With transition-state theory on rev-vdW-DF2//r2SCAN+rVV10 (no better than guessing on published processes), we obtain for the initial uptake of (2,4-dimethylpentadienyl)(ethylcyclopentadienyl)ruthenium after the inhibitor pyridine (100 Pa; a layer with a one-molecule gap in each cell wherever it stays) on bare TiN(100) versus amorphous SiO2 with 4.1 OH per nm² (precursor at 10 Pa) (remark: this method missed its lab check on sticking probabilities; first steps on ideal surfaces, not a film's selectivity; one patch of a glass that a learned potential made; the limits are for a further step that takes 1 s or no time; the slab has a lower form; this approach missed its lab check on selectivity; uptake on SiO2 is rough; uptake on TiN(100) may be too low) a lower limit of log10 of the uptake rate on TiN(100) over that on SiO2 (150 °C) of -74.8 and a upper limit of log10 of the uptake rate on TiN(100) over that on SiO2 (150 °C) of -65.4.